* (N3S4)(NO3) in Cm: r2SCAN+D4 calculated density 2.00 g/cm^3, energy relative to competing phases 639 meV per atom
* monoclinic bismuth(V) fluoride (BiF5) in C2/c: r2SCAN+D4 calculated density 5.73 g/cm^3, energy relative to competing phases 6 meV per atom [observed: BiF5 (I4/m): density 5.55 g/cm³ (298 K)]
* LiSrInN2 in P3m1: r²SCAN calculated density 5.42 g/cm^3, energy relative to competing phases 41 meV per atom, cohesive energy 3.59 eV per atom
* BaNiO3-type barium zirconium selenide: PBE calculated density 5.34 g/cm^3, energy relative to competing phases 50 meV per atom, cohesive energy 4.81 eV per atom, density of states at the Fermi level 0.119 per eV per atom
* CuCrF5 in C2/c: r2SCAN+U calculated density 4.13 g/cm^3, energy relative to competing phases 25 meV per atom
* tetragonal YAg2Si2 in I4/mmm: r²SCAN calculated density 6.53 g/cm^3, energy relative to competing phases -24 meV per atom, density of states at the Fermi level 0.19 per eV per atom
* monoclinic Na2Fe2TeSe3 in C2: r²SCAN calculated density 3.87 g/cm^3, energy relative to competing phases 54 meV per atom, cohesive energy 3.36 eV per atom
* monoclinic MgSbS2Br in C2/m: r2SCAN+rVV10 calculated density 4.16 g/cm^3, energy relative to competing phases -26 meV per atom, cohesive energy 3.47 eV per atom